Formula  Functional  Remark  E$_{seg}$ relative to the same defect in bulk CuAl$_{2}$ (negative = bound) [eV]
diffusion of the pair of substitutional Ru and a vacancy on Cu sites along the (211) twin boundary in θ-CuAl2  PBEsol  not checked against measurements  -0.63